{"compound": "tetragonal TiSc4N5", "space_group": "I4/m", "method": "DFT-r2SCAN", "theoretical density [g/cc]": 4.54, "atomization energy per atom [eV atom⁻¹]": 6.60, "N(EF) [per eV per atom]": 0.175}
{"compound": "Ba2CaO3", "space_group": "P-3m1", "system": "interstitial F", "method": "DFT-r2SCAN", "binding energy for single-F insertion [eV]": 1.93, "ΔV on adding one F atom [Å³]": 29.0, "F-induced change in net cell magnetic moment (one atom added) [μ_B]": 1}
{"compound": "monoclinic ZnAg2GeTeS3", "space_group": "Cm", "system": "(010)-oriented surface", "method": "r2SCAN+rVV10", "specific surface energy [J/m2]": 0.53}
{"compound": "triclinic AlGa2InO6", "space_group": "P-1", "method": "DFT-HSE06", "calculated bandgap [eV]": 4.13}
{"compound": "Co-åkermanite (CoCa2Si2O7)", "method": "DFT-HSE06", "calculated minimum vertical gap between the valence and conduction bands [eV]": 4.49}
{"compound": "cubic ScBaO3", "space_group": "Pm-3m", "method": "DFT-r2SCAN", "remark": "with most of the surface rearranged", "elongation ratio of the Wulff shape": 1, "equilibrium crystal shape (ECS) flatness": 1, "mean surface energy of the equilibrium morphology [J/m2]": 0.805, "formation energy E_f of 5 nm NPs [eV atom⁻¹]": -2.955, "particle sphericity from the Wulff construction": 0.96}
{"compound": "hexagonal Tl3Pd2Gd3", "space_group": "P-62m", "system": "(20-21)-oriented surface", "method": "DFT-r2SCAN", "specific surface energy [J/m2]": 0.97}
{"compound": "monoclinic TaSbO5", "space_group": "C2/c", "method": "DFT-r2SCAN", "magnetic moment per atom [μB per atom]": 0.00}